* reaction Al(CH3)Cl* → AlCl* + CH3* on Al-terminated γ-TiAl(110): optB88-vdW//rev-vdW-DF2 (remark: the same calculation in rev-vdW-DF2 missed its lab check) forward activation barrier from the adsorbed reactant 0.41 eV